DFT results

SbBO<sub>3</sub> (P-1, No. 2), two-dimensional (2D) nanosheet, 2L by HSE06+D3(BJ) → electron affinity 2.23 eV
indium dibromide(0 0 1) slab (Pnna, No. 52), 5.2 Å thick by r²SCAN → electron affinity 3.49 eV
ScSeS(1 1 0) slab (P-1, No. 2), 11.5 Å thick by HISS → electron affinity 4.27 eV
PtAcI, two-dimensional (2D) nanosheet by PBEsol → electron affinity 4.01 eV
In<sub>2</sub>PAs(1 1 0) slab (Pca2<sub>1</sub>, No. 29), 10.3 Å thick by r²SCAN → electron affinity 4.43 eV
lithium indium diselenide(10-10) slab (R-3m, No. 166), 6.7 Å thick by HSEsol → electron affinity 4.35 eV
ZnHgMg<sub>2</sub>S<sub>4</sub>(1 0 0) slab (I-42m, No. 121), 14.2 Å thick by WC → electron affinity 3.45 eV
InSiTe3, sheet by PBEsol → electron affinity 4.37 eV